Computed values

Formula  Symmetry  Case  Theory  Remark  Initial-state chemical shift of the scandium 2p binding energy for one atom 4.0 Å from the centre of the defect, referenced to the perfect lattice [eV]  Initial-state chemical shift of the scandium 2p binding energy for one atom 4.8 Å from the centre of the defect, referenced to the perfect lattice [eV]
cubic Sc2O3  Ia-3, cubic  fluorine substitutional on oxygen paired with a fluorine substitutional on oxygen, charge state 0  r²SCAN  such values missed their lab check, which had only other elements  -0.41  -0.29